Crystal & Space group & System & Functional & Remark & Theoretical Eg [eV] \\
\hline
V4ZnC2S & P-6m2 & - & DFT-PBEsol & - & 0.00 \\
ScW & No. 129 & - & optB88-vdW & - & 0.00 \\
Mn4Pd3Cu & P4/mmm & - & hybrid DFT (HSE06) & not the ground state & 0.00 \\
Cs₂AgIrCl₆ & No. 225 & - & hybrid DFT (HSE06) & - & 2.17 \\
Y₃LuGa₂B₂ & No. 8 & - & SG4 & - & 0.00 \\
MgYScPt₂ & No. 119 & - & TM & - & 0.00 \\
SrMn₂As₂ & No. 139 & at a pressure of 0.5 GPa & hybrid DFT (HSE06) & - & 0.99 \\
BaPbF₆ & No. 148 & +2.25% shear, axes [1-100] and [0001] & hybrid DFT (HSE06) & - & 5.38 \\